Simulation summary

a collision-limit estimate on PBE0-D3(BJ) predicts that the gas-phase reaction Fe(nacnac)2 → Fe(nacnac) + nacnac (nacnac: N,N'-dimethyl-2,4-pentanediiminato) (remark: not checked against measurements; a ground state's spin is unsure) has a log10 of the upper limit to the high-pressure-limit rate constant (s⁻¹) at 200 °C of -28.0, a log10 of the upper limit to the high-pressure-limit rate constant (s⁻¹) at 300 °C of -19.4 and a log10 of the upper limit to the high-pressure-limit rate constant (s⁻¹) at 400 °C of -13.4. DFT (PBEsol) gives Mo(110)/bcc-Ta(110) (coincidence interface, interfacial solute: S) (0.63 nm² of interface per solute atom, supercell with 9:8 surface cells, rotation angle 19.5°, in-plane strains in Ta of 1.1% and 1.1%) (remark: the same calculation in r2SCAN missed its lab check; an idealized interface, with no sites tried inside the Ta; an atom of the conductor has entered the other material) a change in ideal work of separation per segregant atom, Rice-Wang thermodynamic model, segregant on the Ta fracture surface (negative if embrittling) of -3.55 eV. HSE06-D3(BJ)//r²SCAN+rVV10 with a CCSD(T) cluster correction gives the etch step (*Si)SiCl3 + Cl(g) → *Si• + SiCl4(g) (Cl• breaking the last Si-Si back bond; once the site has reacted with 2 Cl2) on Si(100)-(2×1), with one Cl on each dimer atom (1.18 nm² cell) (remark: this method missed its lab check on barriers; includes the strain of a crowded layer; semilocal DFT tends to lower or remove radicals' barriers; without the halogen atom's spin-orbit coupling) an ETS relative to the separated reactants of 0.48 eV. r²SCAN+rVV10 gives the reaction HCOOH → CHO2* + H* (by C-H scission) on bare W(110) surface (1.13 nm² surface unit cell) a qB(reacting C, TS) from Bader charge analysis of 0.80 e and a qB(reacting H, TS) from Bader charge analysis of -0.12 e. DFT (r2SCAN) gives an O atom (bonded to 1 In, 1 Ga and 1 Zn; 3.81 Å from the defect) at an O vacancy (charge +2; the missing O was bonded to 2 In, 1 Ga and 1 Zn; nearest metals In at 2.3 Å, Zn at 2.5 Å, In at 3.0 Å, Ga at 3.3 Å and Ga at 3.4 Å) in a-InGaZnO4 (cooling rate 270 K/ps) (remark: not checked against measurements; a learned potential made the glass; includes a lasting rearrangement of the glass; without the cell's charged background, about 0.2 eV higher per unit of positive charge; with the core hole its sign may differ) an O 1s XPS binding energy shift (initial-state approximation) referenced to the mean of all O sites in the defect-free film of -0.08 eV and an initial-state O 1s core-level binding energy shift relative to the same atom in the defect-free structure of -0.05 eV. r²SCAN ΔSCF on r²SCAN+rVV10 geometries gives a surface Co atom (bonded to 9 Co, and to C of the adsorbate; 0.1 Å above the adsorbate-free surface's top heavy atom; one of 2 alike) beside reacted RuCp2 (split into C10H9Ru (on Co) and H (on Co)) on bare Co(0001) (coverage 1.19 per nm²) (remark: its lab check passed, but had no case like this; its calibration, in a metal, may not carry over; other products may be lower; about the mean of a spin-split line) an EB(Co 2p3/2) (EF = 0, calibrated to one experimental line) of 778.27 eV. r²SCAN on r²SCAN+rVV10 geometries predicts that a surface Zr atom (bonded to 6 O, and to N of the adsorbate; 1.5 Å below the adsorbate-free surface's top heavy atom; one of 2 alike) beside the adsorbed product of the step O-H* + Hf(NMe2)4 → O-Hf(NMe2)3* + HNMe2 on hydroxylated monoclinic ZrO2(-111), with 4.5 bridging OH per nm² (coverage 0.75 per nm²) (remark: the product may have lower forms) has an atoms-in-molecules (AIM) charge on Zr in the ground state of 2.65 e, a Bader atomic charge q(Zr) in the core-hole final state, hole charge counted of 2.67 e and a spread of initial-state Zr 3d5/2 binding-energy shifts over like sites (maximum minus minimum) of 0.25 eV. ωB97M-V//ωB97X-D3(BJ) gives the gas-phase dissociative ionization e⁻ + Ta(O)Me2 → Ta(O)Me⁺ + CH3 + 2 e⁻ (remark: not checked against measurements) a reaction threshold energy from thermochemistry at 0 K of 10.74 eV. ωB97X-D3(BJ) predicts that gaseous GaMe2(NMe3)⁻ (singlet, anion of: dimethyl(trimethylamine)gallium) has a Hirshfeld charge on Ga of -0.21 e, a Hirshfeld charge on each CH3 ligand of -0.39 e and a Hirshfeld charge on the trimethylamine ligand of 0.00 e. r²SCAN+rVV10 predicts that an unsupported 8-cation-layer (011) slab cleaved from ferroelectric o-Hf0.5Zr0.5O2 (Pca21) (polar c axis, alternating Hf/Zr layers, bare surfaces named for the polarization before relaxation) (remark: not checked against measurements; the film left that phase as it relaxed, and what it became depends on the search) has a half the slab's total excess 2D stress along the 5.25 Å lattice vector (tensile positive) of -4.46 N/m, an excess stress per surface transverse to the 5.25 Å cell edge (positive values tensile) of 9.63 N/m and an abs. excess shear stress (per face, along the 5.25 Å cell axis) of 0.17 N/m. harmonic transition-state theory on RPBE//rev-vdW-DF2 gives the reaction Sc(C2H5)Cp2* → Sc(C2H4)Cp2* + H* on Al/Sc-terminated Al3Sc(111) a log10 of the forward rate constant in s⁻¹ at 200 °C of 9.2, a log10 of the forward rate constant in s⁻¹ at 300 °C of 10.1, a log10 of the forward rate constant in s⁻¹ at 400 °C of 10.7 and a log10 of the site-normalized backward rate constant in s⁻¹ at unit coverages, 300 °C of 3.9. ωB97M-V//r²SCAN+rVV10 gives the etch reaction AlF3(s) + 2 Hdmae(g) → AlF(dmae)2(g) + 2 HF(g) (dmae = 2-dimethylaminoethoxide) of AlF3 (bulk) (space group R-3c) (remark: only r2SCAN+rVV10 has a lab check's verdict) a ΔE_rxn per atom removed (overall reaction) of 2.16 eV.